Computed values

According to r2SCAN+rVV10, Cu$_2$Te$_3$ (space group R-3m) has a Fermi-level density of states g(E$_F$) in the presence of SOC of 0.57 per eV per atom. According to HSE06 hybrid DFT, MoCs$_3$F$_7$ (space group P4/mbm) has a theoretical bandgap energy of 2.30 eV. According to r2SCAN+rVV10, BiSn$_2$Ag (space group P4/mmm) has an enthalpy of formation of 0.18 eV/atom. At the r2SCAN meta-GGA level, K2Tc3S6 (space group C2/c) shows a bulk modulus divided by modulus of rigidity of 1.82, a longitudinal speed of sound of 4.12 km/s, a shear sound velocity of 2.32 km/s, an average sound velocity of 2.58 km/s, a θ$_{Debye}$ of 275 K and a minimal lattice thermal conductivity (k$_{min}$) of 0.62 W/m·K. According to HSE06 hybrid DFT, Zr$_2$As$_2$O$_{12}$S (space group Cc) has a theoretical bandgap energy of 6.50 eV. At the r2SCAN meta-GGA level, Al$_3$Ni$_{12}$Cr (space group P4/mmm) shows a μ$_{0M}$ of 0.038 T and a P(E$_F$) of -73 %. At the r2SCAN+rVV10 level, NaRbCs$_4$As$_2$ (space group P-6m2) shows an energy above the ground-state hull of 22 meV/atom, a cohesive energy E$_c$ of 1.85 eV/atom and a crystallographic density D$_x$ of 3.91 g/cc. At the r2SCAN meta-GGA level, W2Rh5Pt5 (space group C2/m) shows an unscreened plasma energy of the conduction electrons of 3.41 eV, a smallest principal value of unscreened ħω_p of 2.99 eV, a −ε′/ε″ (633 nm) of 0.17, a solar absorptance α$_s$ (opaque) of 29 %, a visible light transmittance of a 10 nm film of 8 % and a hyperbolic bandwidth of 0.00 eV. At the r2SCAN meta-GGA level, YZnAl (space group P-6m2) shows an intensity reflection coefficient at 450 nm of 38 %, an intensity reflection coefficient at 550 nm of 43 %, an intensity reflection coefficient at 633 nm of 51 % and an intensity reflection coefficient at 650 nm of 53 %. At the r2SCAN meta-GGA level, In$_3$AuY (space group I4mm) shows a NN Au–In separation of 2.61 angstrom and a NN Y–Au separation of 3.30 angstrom. At the r2SCAN meta-GGA level, MoIn$_2$TeO$_8$ (space group Cmmm) shows a C11 of 376 GPa, a C12 of -12.4 GPa, a C13 of 91.0 GPa, a C22 of 254 GPa, a C23 of 71.1 GPa and a C33 of 377 GPa. At the r2SCAN meta-GGA level, Sn$_2$Cu (space group Pnma) shows a smallest copper–copper separation d$_{min}$ of 2.57 angstrom and a NN Cu–Sn separation of 2.75 angstrom. According to r2SCAN meta-GGA, AlCu$_5$Sc$_6$ (space group Cmmm) has an aluminum electric field gradient (V$_{zz}$) of 0.32 ×10²¹ V/m², a quadrupole asymmetry parameter for aluminum of 0.02, an Al NQCC (absolute value) of 1.12 MHz and a position of the highest-frequency peak in the aluminum NQR spectrum of 0.337 MHz. According to r2SCAN meta-GGA, Pd$_8$As$_2$P (space group C2/m) has a 3p-projected electron count per P site in the occupied bands of 3.5 and a mean energy of the filled phosphorus 3p states measured from the Fermi level of -5.30 eV. According to r2SCAN+rVV10, P$_2$TeSe$_6$ (space group R3) has a band gap pressure coefficient of -49.4 meV/GPa, a theoretical hydrostatic deformation potential of the gap (dE_g/dlnV) of 0.89 eV, a theoretical rate of change of the minimum vertical gap with the natural logarithm of volume of 1.26 eV and a bulk modulus B of 18.1 GPa. At the r2SCAN meta-GGA level, Ga$_3$NiCa$_3$ (space group C2/m) shows a partial DOS of Ca 3d states at E$_F$ per eV and Ca atom of 0.36, a partial DOS of Ni 3d states at E$_F$ per eV and Ni atom of 0.45, a partial DOS of Ga 4s states at E$_F$ per eV and Ga atom of 0.031 and a partial DOS of Ga 4p states at E$_F$ per eV and Ga atom of 0.61.